DFT results

DFT-PBEsol predicts that a neutral missing cobalt atom in InCoTiS₃ (space group P2₁/m, No. 11) (36-atom supercell) has a DOS within ~0.4 eV of E_F of 0.501 states/eV per atom, a spin polarisation near the Fermi level of -9.80 %, a net spin magnetic moment per cell of 4.365 μ_B and a max. atomic spin moment m_s of 0.744 μ_B.
DFT-PBEsol predicts that TaCo₆Ge₆ (space group P6/mmm, No. 191) has a bulk modulus of 205 GPa.
DFT-HSE06 predicts that a selenium dopant on a chlorine site (site 2 of 3) in Na₄AgCl₅ (space group C2/m, No. 12) (site fraction 1/15) has a ΔE_sub of 3.28 eV.
DFT-r2SCAN predicts that an arsenic dopant on a tellurium site (next to 1 Cd and 3 Zn) in MgCdZn₂Te₄ (space group R3m, No. 160) (site fraction 1/16) has an a-axis length of 4.412 angstrom, a unit-cell edge length c of 44.06 angstrom, an average distance from the impurity site to the 4 nearest atoms of 2.482 angstrom and a relative change in volume per atom of -1.733 %.
DFT-PBEsol predicts that the (100) surface of Pd8Ag (space group I4/mmm) (8.3 Å film) has a DOS within ~0.2 eV of E_F of 1.952 states/eV per atom.
HISS predicts that a phosphorus dopant on an oxygen site in Fe₃O₄ (space group I4₁/amd, No. 141) (site fraction 1/16) has a net spin magnetic moment per cell of 47 μ_B and a max. atomic spin moment m_s of 4.246 μ_B.
N12 gives a (101̄0) thin film of ZrNi₂Si (ca. 10 Å thick, in the ordered crystal's own setting, outermost Ni sites occupied by Pd) an electron work function of 3.38 eV.
DFT-PBEsol predicts that the (0 1 0) facet of NbCoGe (space group Pnma, No. 62) (7.4 Å thick film) has an electron work function of 4.60 eV.
r2SCAN+D3(BJ) predicts that neutral hydrogen in an interstitial position in delafossite YbAgO₂ (28-atom supercell) has a DOS within ~0.4 eV of E_F of 2.331 states/eV per atom.
DFT-r2SCAN gives a neutral missing tungsten atom in Ca₂CoWO₆ (space group P2₁/c, No. 14) (40-atom supercell) a calculated width of the largest electronic gap close to E_F of 0.502 eV and a calculated HOMO-LUMO energy gap ΔE_HL of 0.502 eV.
DFT-HSE06 gives the (0 1 0) facet of Sc₃AsTe₃ (space group P2₁/m, No. 11) (3.9 Å thick film) a calculated smallest direct gap of 1.694 eV.
optB88-vdW gives a neutral Si vacancy (next to 4 Hf, 1 Si and 4 Ta) in Hf2Ta3Si4 (space group P21/c) (36-atom cell) a DOS within ~0.4 eV of E_F of 0.319 states/eV per atom.